Calculated properties

clean Al(111), O atom (in C3NiO3; bonded to C; one of 3 alike) of the adsorbed product of the step Ni(CO)4 → Ni(CO)3* + CO*, surface coverage 0.91 nm⁻² | r2SCAN ΔSCF on r2SCAN+rVV10 geometries (remark: not checked against measurements; the product may have lower forms) | ΔBE(O 1s) vs. O bonded to C in Ni(CO)4(g) (adsorbate-free surface work function Φ added): -3.27 eV | O 1s BE shift, initial-state part (adsorbate-free surface WF added, reference: O bonded to C in gas-phase Ni(CO)4): -0.35 eV | O 1s BE shift due to final-state effects, referenced to O bound to C in Ni(CO)4 vapor (WF of the adsorbate-free surface added to the BE): -2.92 eV
amorphous In-Ga-Zn-O (In:Ga:Zn = 3:1:1), O atom (of a hydroxyl; neighbours Zn at 2.10 Å (which has 3 O), In at 2.30 Å (6 O), In at 2.36 Å (6 O); H at 0.981 Å; 0.98 Å from the defect) at interstitial H (charge -1; as a hydroxyl; nearest metals In at 2.6 Å, Zn at 2.8 Å, In at 2.8 Å, In at 2.9 Å and In at 3.0 Å) | r2SCAN ΔSCF (remark: a learned potential made the glass; it may ionize in a larger cell; metals trap two of the electrons, and in HSE06 such forms are almost never as stable as charge +1; includes a lasting rearrangement of the glass; without the cell's charged background, about 0.2 eV higher per unit of positive charge) | O 1s XPS binding energy shift vs. the mean over O atoms in the defect-free film: 0.99 eV
amorphous In-Ga-Zn-O (In:Ga:Zn = 5:1:6), O atom (of a hydroxyl; neighbours Zn at 1.98 Å (which has 4 O), Zn at 2.00 Å (4 O), In at 2.20 Å (5 O); H at 1.007 Å; 1.01 Å from the defect) at interstitial H (charge +1; as a hydroxyl; nearest metals Zn at 2.4 Å, Zn at 2.4 Å, In at 2.6 Å, Ga at 2.7 Å and In at 2.9 Å) | LAK ΔSCF on r2SCAN geometries (remark: a learned potential made the glass; without the cell's charged background, about 0.2 eV higher per unit of positive charge) | O 1s XPS binding energy shift vs. the mean over O atoms in the defect-free film: 2.16 eV
O-precovered Ru(0001) (0.25 ML, hcp sites, 2×2), O atom (bonded to C and Si) of intact adsorbed (3-aminopropyl)triethoxysilane, surface coverage 0.57 nm⁻² | PBEsol ΔSCF on r2SCAN+rVV10 geometries (remark: not checked against measurements; the hole is probably overscreened in this small cell) | core-level O 1s binding-energy shift (relative to O bonded to C and Si in gaseous APTES, after adding the adsorbate-free surface's work function): 0.65 eV
amorphous ternary oxide containing indium and zinc in a mole ratio of 1 to 5, O atom (neighbours Zn at 1.91 Å (which has 4 O), Zn at 1.96 Å (4 O), Zn at 2.02 Å (4 O), Zn at 2.02 Å (3 O); 2.6 Å from the defect) at an O vacancy holding one H (charge -1; as H on metal; the missing O was bonded to 4 Zn; nearest metals Zn at 1.7 Å, Zn at 1.8 Å, Zn at 1.9 Å, Zn at 2.1 Å and Zn at 3.2 Å) | r2SCAN ΔSCF (remark: not checked against measurements; a learned potential made the glass; it may ionize in a larger cell; metals trap two of the electrons, and in HSE06 such forms are almost never as stable as charge +1; without the cell's charged background, about 0.2 eV higher per unit of positive charge) | O 1s XPS binding energy shift vs. the mean over O atoms in the defect-free film: -0.12 eV
a-InGaZnO4 cooled at a rate of 270 × 10¹² K/s, hydroxyl's O at interstitial H (charge +1) | r2SCAN ΔSCF (remark: a learned potential made the glass; without the cell's charged background, about 0.2 eV higher per unit of positive charge; some sites include a lasting rearrangement of the glass) | average O 1s chemical shift from the mean oxygen binding energy in the defect-free film (36 sites): 1.58 eV | O 1s chemical shift with respect to the average O 1s binding energy in the defect-free film, lowest of 36 sites: 0.35 eV | O 1s BE shift vs. the defect-free film's O mean (highest of 36 sites): 2.48 eV | O 1s XPS binding energy shift from the oxygen average of the defect-free film, mean of the 7 sites coordinated to 2 In and 1 Zn: 1.39 eV
Hf0.5Zr0.5O2 on SiO2/Si(001), O atom (bonded to 2 Si at 1.67 Å with an angle of 164°; 2.7 Å from the defect's centre; 2.8 Å into the amorphous SiO2 from the Si/SiO2 interface at the channel's lower face) at interstitial H (charge +1; 2.8 Å into the amorphous SiO2 from the SiO2/Hf0.5Zr0.5O2 interface nearest the channel's lower face) in a stack | PBEsol ΔSCF on HSE06 geometries (remark: atoms' shifts narrowly missed their lab check; one small model of the interface) | O 1s binding energy shift with respect to the average peak position within the amorphous SiO2 on top of the channel without the defect: 0.77 eV | ΔEIS(O 1s) relative to the mean line in defect-free amorphous SiO2 on the channel's upper face: 1.08 eV | screening contribution to the O 1s CLS vs. the mean line in defect-free amorphous SiO2 on the upper face of the channel: -0.31 eV
amorphous ternary oxide containing indium and zinc in a mole ratio of 5 to 1, O atom (neighbours Zn at 2.00 Å (which has 5 O), In at 2.09 Å (6 O), In at 2.12 Å (6 O); 2.66 Å from the defect) at an O vacancy (charge +2; the missing O was bonded to 4 In; nearest metals In at 2.0 Å, In at 2.5 Å, In at 2.9 Å, In at 3.0 Å and Zn at 3.2 Å) | r2SCAN ΔSCF (remark: not checked against measurements; a learned potential made the glass; includes a lasting rearrangement of the glass; without the cell's charged background, about 0.2 eV higher per unit of positive charge) | O 1s XPS binding energy shift vs. the mean over O atoms in the defect-free film: -0.76 eV
nitrided SiO2 on the (0001) and (000-1) faces of 4H-SiC, O atom (bonded to 2 Si at 1.58 to 1.69 Å with an angle of 145°; 2.3 Å from the defect's centre; 0.9 Å into the amorphous SiO2 from the interface at the C face (000-1) of 4H-SiC) at interstitial H (charge -1; 0.2 Å into the amorphous SiO2 from the interface at the C face (000-1) of 4H-SiC) in a stack | r2SCAN ΔSCF on HSE06 geometries (remark: atoms' shifts narrowly missed their lab check; one small model of the interface; atoms move off their sites) | ΔEB(O 1s) relative to the same atom in the defect-free system: -1.51 eV
Al2O3 on a 4H-SiC(0001) substrate, O atom (bonded to 1 C at 1.45 Å and 1 Al at 1.76 Å with an angle of 138°; 2.4 Å from the defect's centre; 0.6 Å into the amorphous Al2O3 from the interface at the C face (000-1) of 4H-SiC) at an O vacancy (charge 0; 1.8 Å into the amorphous Al2O3 from the interface at the C face (000-1) of 4H-SiC) in a stack | PBEsol ΔSCF on HSE06 geometries (remark: atoms' shifts narrowly missed their lab check; one small model of the interface) | ΔEB(O 1s) relative to the same atom in the defect-free system: 0.21 eV | ΔEB^initial(O 1s) vs. the same atom without the defect: 0.36 eV | screening part of the defect-induced O 1s core-level shift (same atom, with vs. without the defect): -0.15 eV
chlorinated rutile TiO2(110), with 2.6 terminal Cl and 2.6 bridging Cl per nm², O atom (bonded to Ru; one of 2 alike) of intact adsorbed RuO4, coverage 0.87 per nm² | PBEsol ΔSCF on r2SCAN+rVV10 geometries (remark: not checked against measurements; less sure, as electrons probably drifted into a level that the hole pulls down) | O 1s core-level shift (CLS) from the line of O bound to Ru in gas-phase RuO4: -1.46 eV
SiO2 on InGaZnO4 (both amorphous), O atom (bonded to 1 H at 0.99 Å and 2 In at 2.08 to 2.14 Å; bonded to the added H; 1.0 Å into the amorphous InGaZnO4 from the interface) at a Ga vacancy with added 2 H (charge -1; 2.4 Å into the amorphous InGaZnO4 from the interface) in a stack | HSE06 ΔSCF (remark: atoms' shifts narrowly missed their lab check; one small model of the interface; includes a wider rearrangement of the stack; atoms move off their sites) | O 1s chemical shift from the average binding energy in the bulk-like region of the amorphous InGaZnO4 in the absence of the defect: 0.67 eV
baddeleyite-type HfO2, Zr–N complex (Zr_Hf–N_i), charge -1, on the O site with 3 Hf at 2.04 to 2.14 Å, atom: O with 1 N at 1.51 Å, 2 Hf at 2.10 to 2.30 Å and 1 Zr at 2.19 Å, 1.5 Å from the defect | r2SCAN ΔSCF (remark: such values missed their lab check) | O 1s BE shift referenced to the same crystallographic site in the pristine host: 1.34 eV | O 1s XPS chemical shift vs. the mean of all oxygen sites in the defect-free crystal: 1.09 eV | initial-state term of ΔEB(O 1s) (defective minus perfect crystal, same site): 1.52 eV | final-state contribution to the O 1s core-level shift relative to the same site in the perfect crystal: -0.18 eV
amorphous HfO2 on amorphous InGaZn4O7, O atom (bonded to 2 Zn at 1.97 to 2.04 Å and 1 In at 2.05 Å; 2.8 Å from the defect's centre; 5.5 Å into the amorphous InGaZn4O7 from the interface) at an O vacancy (charge +2; 5.5 Å into the amorphous InGaZn4O7 from the interface) in a stack | HSE06 ΔSCF (remark: atoms' shifts narrowly missed their lab check; one small model of the interface; includes a wider rearrangement of the stack) | ΔEB(O 1s) relative to the same atom in the defect-free system: 0.55 eV
SiO2(101) (α-cristobalite, single SiOH: 4.9 nm⁻²), O atom (in C4H12NO3Si; bonded to H and O; donating an H bond to O) of the adsorbed product of the step O-SiH2(NEt2)* + O3 → O-SiH(NEt2)(OOOH)* (earlier: SiH2(NEt2)2 binds at O-H and loses NEt2 as HNEt2), surface coverage 0.61 nm⁻² | HSE06 ΔSCF on r2SCAN+rVV10 geometries (remark: not checked against measurements; the product may have lower forms; less sure, as electrons probably drifted into a level that the hole pulls down) | O 1s binding energy minus that of O bonded to O in gaseous O3: -1.81 eV
HfO2 on InGa3Zn2O8 (both amorphous), O atom (bonded to 1 H at 0.98 Å and 2 Hf at 2.22 to 2.40 Å; bonded to the added H; 0.7 Å into the amorphous InGa3Zn2O8 from the interface) at interstitial H (charge +1; 0.9 Å into the amorphous InGa3Zn2O8 from the interface) in a stack | PBEsol ΔSCF on HSE06 geometries (remark: atoms' shifts narrowly missed their lab check; one small model of the interface) | O 1s chemical shift from the average binding energy in the bulk-like region of the amorphous InGa3Zn2O8 in the absence of the defect: 0.54 eV | initial-state component of the O 1s binding-energy shift, referenced to the average peak position inside the pristine a-InGa3Zn2O8: 0.08 eV | final-state term in ΔEB(O 1s), taking the interior mean of the defect-free amorphous InGa3Zn2O8 as zero: 0.46 eV
monoclinic ZrO2 (space group P21/c), La on Zr's site next to Si on Zr's site, charge -1, atom: O with 1 Si at 1.67 Å, 1 Zr at 2.15 Å and 1 La at 2.39 Å, 1.7 Å from the defect | HSE06 ΔSCF on r2SCAN geometries (remark: such values missed their lab check) | O 1s BE shift referenced to the same crystallographic site in the pristine host: 0.54 eV | O 1s XPS chemical shift vs. the mean of all oxygen sites in the defect-free crystal: 0.29 eV
amorphous Ga-Zn oxide (Ga:Zn = 1:1), O atom (neighbours Ga at 1.81 Å (which has 4 O), Ga at 1.81 Å (4 O), Zn at 2.07 Å (4 O); 3.29 Å from the defect) at an O vacancy (charge +2; the missing O was bonded to 2 Ga and 1 Zn; nearest metals Ga at 1.6 Å, Ga at 2.0 Å, Zn at 2.0 Å, Zn at 3.0 Å and Zn at 3.4 Å) | LAK ΔSCF on r2SCAN geometries (remark: not checked against measurements; a learned potential made the glass; includes a lasting rearrangement of the glass; without the cell's charged background, about 0.2 eV higher per unit of positive charge) | O 1s XPS binding energy shift vs. the mean over O atoms in the defect-free film: -0.23 eV
(100)-oriented orthorhombic Hf0.5Zr0.5O2 on amorphous SiO2, O atom (bonded to 1 H at 0.98 Å, 1 Si at 1.67 Å and 1 Hf at 2.35 Å; bonded to the added H; 0.5 Å into the amorphous SiO2 from the interface) at an O vacancy with added 2 H (charge +4; 0.7 Å into the amorphous SiO2 from the interface) in a stack | r2SCAN ΔSCF on HSE06 geometries (remark: atoms' shifts narrowly missed their lab check; one small model of the interface; the alloy is an ordered stand-in; the passivant doesn't stay bonded at the defect) | ΔEB(O 1s) relative to the same atom in the defect-free system: 3.21 eV
Al2O3 on As-terminated In0.5Ga0.5As(001), O atom (bonded to 3 Al at 1.82 to 1.90 Å; 2.4 Å from the defect's centre; 3.5 Å into the amorphous Al2O3 from the interface) at an O vacancy (charge 0; 2.8 Å into the amorphous Al2O3 from the interface) in a stack | HSE06 ΔSCF (remark: atoms' shifts narrowly missed their lab check; one small model of the interface; the alloy is an ordered stand-in) | O 1s chemical shift from the average binding energy in the bulk-like region of the amorphous Al2O3 in the absence of the defect: 0.42 eV
amorphous ternary oxide containing indium and zinc in a mole ratio of 2 to 1, O atom (neighbours Zn at 1.96 Å (which has 4 O), Zn at 2.00 Å (5 O), In at 2.14 Å (4 O), In at 2.42 Å (6 O)), undefected host, quenched structure no. 7 | LAK ΔSCF on r2SCAN geometries (remark: not checked against measurements; a learned potential made the glass) | O 1s XPS binding energy shift vs. the mean over O atoms in the defect-free film: -0.01 eV
bare Ta(110), O atom (bonded to 3 Ta of the surface; one of 2 alike) of reacted O2 (split into 2 × O (on Ta)), coverage 0.81 per nm² | PBEsol ΔSCF on r2SCAN+rVV10 geometries (remark: not checked against measurements; other products may be lower) | O 1s BE shift from O with 2 bonded H neighbors in H2O vapor (WF of the adsorbate-free surface added): -4.21 eV
amorphous Ga-Zn oxide (Ga:Zn = 5:1), O atom (neighbours Ga at 1.83 Å (which has 4 O), Ga at 1.87 Å (5 O), Ga at 1.93 Å (5 O); 2.48 Å from the defect) at an O vacancy holding two H (charge 0; as two H on metals; the missing O was bonded to 3 Ga; nearest metals Ga at 1.9 Å, Ga at 2.1 Å, Ga at 2.6 Å, Ga at 3.0 Å and Ga at 3.4 Å) | HSE06 ΔSCF on r2SCAN geometries (remark: not checked against measurements; a learned potential made the glass) | O 1s XPS binding energy shift vs. the mean over O atoms in the defect-free film: -0.02 eV
amorphous Al2O3 on amorphous In3GaZn2O8, O atom (bonded to 1 Zn at 1.84 Å, 1 Ga at 1.86 Å and 1 In at 2.17 Å; 3.8 Å from the defect's centre; 1.8 Å into the amorphous In3GaZn2O8 from the interface) at an In vacancy with added 2 H (charge -1; 2.0 Å into the amorphous In3GaZn2O8 from the interface) in a stack | PBEsol ΔSCF on HSE06 geometries (remark: atoms' shifts narrowly missed their lab check; one small model of the interface) | O 1s chemical shift from the average binding energy in the bulk-like region of the amorphous In3GaZn2O8 in the absence of the defect: -0.61 eV | initial-state component of the O 1s binding-energy shift, referenced to the average peak position inside the pristine a-In3GaZn2O8: -0.95 eV | final-state term in ΔEB(O 1s), taking the interior mean of the defect-free amorphous In3GaZn2O8 as zero: 0.34 eV